First-principles data

Ca3VN3 (Cmcm) by PBEsol+DMFT → highest long-lived on-site d-electron moment in the paramagnetic (PM) phase 0.053 μ_B, maximum equal-time d-shell moment 1.516 μ_B
(0 0 1) Cs2VF4 surface (I4/mmm), 14.6 Å film by PBEsol+DMFT (remark: not the ground state) → highest long-lived on-site d-electron moment in the paramagnetic (PM) phase 2.966 μ_B, maximum equal-time d-shell moment 3.001 μ_B
(1 1 0) RuCoCu2 surface (P4/mmm), 3.5 Å film by PBEsol+DMFT → highest long-lived on-site d-electron moment in the paramagnetic (PM) phase 1.612 μ_B, maximum equal-time d-shell moment 1.843 μ_B, quasiparticle mass enhancement 4.168
CaNiO3 (R-3c) by PBEsol+DMFT → highest long-lived on-site d-electron moment in the paramagnetic (PM) phase 0.000 μ_B, maximum equal-time d-shell moment 1.210 μ_B
Co7Ni2Cu (P3m1) by PBEsol+DMFT → highest long-lived on-site d-electron moment in the paramagnetic (PM) phase 0.835 μ_B, maximum equal-time d-shell moment 1.641 μ_B
CoCuIn2 (P6/mmm), Cu(In)^{0} defect (next to 6 Co), 36-atom cell by PBEsol+DMFT → highest long-lived on-site d-electron moment in the paramagnetic (PM) phase 0.943 μ_B, maximum equal-time d-shell moment 1.612 μ_B
Hf3VS8 (P2/m), v(S)^{0} defect (site 3 of 4), 24-atom cell by PBEsol+DMFT → highest long-lived on-site d-electron moment in the paramagnetic (PM) phase 1.709 μ_B, maximum equal-time d-shell moment 2.224 μ_B
(0 0 1) trirutile NiTa2O6 surface, 4.5 Å film by PBEsol+DMFT → highest long-lived on-site d-electron moment in the paramagnetic (PM) phase 1.934 μ_B, maximum equal-time d-shell moment 1.954 μ_B
(11-20) Co3Cu surface (R-3m), 3.7 Å film by PBEsol+DMFT → highest long-lived on-site d-electron moment in the paramagnetic (PM) phase 1.483 μ_B, maximum equal-time d-shell moment 1.825 μ_B, quasiparticle mass enhancement 4.043
(1 0 1) Fe6Co2N surface (I4/mmm), 8.2 Å film by PBEsol+DMFT → highest long-lived on-site d-electron moment in the paramagnetic (PM) phase 2.506 μ_B, maximum equal-time d-shell moment 2.752 μ_B
(1 0 0) VSiSb surface (P4/nmm), 3.5 Å film by PBEsol+DMFT → highest long-lived on-site d-electron moment in the paramagnetic (PM) phase 1.991 μ_B, maximum equal-time d-shell moment 2.624 μ_B
CoPt5 (Cmmm), (010) surface, 5.8 Å film by PBEsol+DMFT → highest long-lived on-site d-electron moment in the paramagnetic (PM) phase 1.867 μ_B, maximum equal-time d-shell moment 2.041 μ_B
Ni3GaTe2, Sn(Ga) defect in a sheet, 25% Sn by PBEsol+DMFT → highest long-lived on-site d-electron moment in the paramagnetic (PM) phase 0.107 μ_B, maximum equal-time d-shell moment 1.003 μ_B
CaCoMnGe2 (I-4m2), V(Co)^{0} defect, 25-atom cell by PBEsol+DMFT → highest long-lived on-site d-electron moment in the paramagnetic (PM) phase 2.792 μ_B, maximum equal-time d-shell moment 3.135 μ_B
Ba3SrFe2O9 (P-3m1), V(Fe)^{0} defect, 45-atom cell by PBEsol+DMFT (remark: not the ground state) → highest long-lived on-site d-electron moment in the paramagnetic (PM) phase 2.891 μ_B, maximum equal-time d-shell moment 3.157 μ_B
Ti2Ta2C3 (C2/m) by PBEsol+DMFT → highest long-lived on-site d-electron moment in the paramagnetic (PM) phase 0.077 μ_B, maximum equal-time d-shell moment 1.535 μ_B, quasiparticle mass enhancement 1.066